HSE06 on r2SCAN geometries predicts that an O atom (bonded to 1 In and 2 Ga; 2.98 Å from the defect) at interstitial H (charge -1; as H on metal; nearest metals In at 1.7 Å, Zn at 2.7 Å, In at 2.7 Å, Zn at 3.9 Å and Ga at 3.9 Å) in amorphous InGaZnO4 of low density (5.53 g/cm³) (remark: such values missed their lab check; a learned potential made the glass; usually not the lowest form at this charge; includes a lasting rearrangement of the glass) has a nuclear quadrupole coupling constant C_Q of ¹⁷O of 6.73 MHz.
r2SCAN with semicore states predicts that an O atom (bonded to 2 Ga and 1 Zn at 1.82 to 1.97 Å) in a-InGaZnO (In:Ga:Zn = 2:2:1) (defect-free, quenched sample 6) (remark: such values missed their lab check; a learned potential made the glass) has a nuclear quadrupole coupling constant C_Q of ¹⁷O of 5.01 MHz.
LAK on r2SCAN geometries predicts that an O atom (bonded to 1 In, 1 Ga and 1 Zn; 3.67 Å from the defect) at interstitial H (charge -1; as a hydroxyl; nearest metals Zn at 2.6 Å, In at 2.6 Å, In at 2.7 Å, Ga at 2.8 Å and Ga at 3.1 Å) in amorphous In-Ga-Zn oxide (In:Ga:Zn = 4:2:3) (remark: such values missed their lab check; a learned potential made the glass; it may ionize in a larger cell; metals trap two of the electrons, and in HSE06 such forms are almost never as stable as charge +1) has a nuclear quadrupole coupling constant C_Q of ¹⁷O of 5.13 MHz.
r²SCAN gives an O atom (bonded to 1 In, 1 Ga and 2 Zn; 3.68 Å from the defect) at an O vacancy holding two H (charge +2; as one H on metal and a hydroxyl; the missing O was bonded to 2 Ga and 1 Zn; nearest metals Ga at 1.7 Å, Zn at 1.9 Å, Ga at 2.5 Å, Ga at 3.1 Å and In at 3.5 Å) in a-InGaZnO (In:Ga:Zn = 1:3:2) (remark: such values missed their lab check; a learned potential made the glass) a nuclear quadrupole coupling constant C_Q of ¹⁷O of -2.04 MHz and an EFG asymmetry parameter η of 0.85.
LAK on r2SCAN geometries gives an O atom (bonded to 2 In and 1 Ga; 3.81 Å from the defect) (the higher in coupling of 2 such) at an O vacancy holding two H (charge 0; as two H on metals; the missing O was bonded to 3 In; nearest metals In at 2.1 Å, In at 2.1 Å, In at 2.1 Å, Ga at 3.2 Å and Zn at 3.7 Å) in a-InGaZnO (In:Ga:Zn = 1:2:1) (remark: such values missed their lab check; a learned potential made the glass) a nuclear quadrupole coupling constant C_Q of ¹⁷O of 4.62 MHz.
HSE06 on r2SCAN geometries gives an O atom (bonded to 2 In and 1 Ga at 1.85 to 2.14 Å) in amorphous In-Ga-Zn oxide (In:Ga:Zn = 4:1:1) (defect-free, quenched sample 2) (remark: such values missed their lab check; a learned potential made the glass) a nuclear quadrupole coupling constant C_Q of ¹⁷O of 5.12 MHz.
r²SCAN gives an O atom (bonded to 1 Ga and 2 Zn; 3.97 Å from the defect) at interstitial H (charge +1; as a hydroxyl; nearest metals Ga at 2.4 Å, Zn at 2.6 Å, Zn at 2.8 Å, Ga at 2.8 Å and In at 3.0 Å) in a-InGaZnO (In:Ga:Zn = 1:1:2) (remark: such values missed their lab check; a learned potential made the glass) a nuclear quadrupole coupling constant C_Q of ¹⁷O of 4.14 MHz and an EFG asymmetry parameter η of 0.44.